DFT results

Calculations on Ti₄Cr (I4/m, No. 87) (-3% biaxial strain in the (001) plane) with r2SCAN yield a volume of 15.4 Å³/atom.
Calculations on ordered Cd₀.₆Mg₀.₄Se (R3m, No. 160) with LAK yield a theoretical smallest direct gap of 1.848 eV.
Calculations on Mg₂AuRh (P4/mmm, No. 123) with PBEsol (remark: without LO-TO splitting) yield a top optical phonon of 318 cm-1.
With PBEsol, we obtain for Ca₂AlTaO₆ (R3̄, No. 148) (remark: doubtful) a hole mass (harmonic mean over directions) of 3.137 m_e.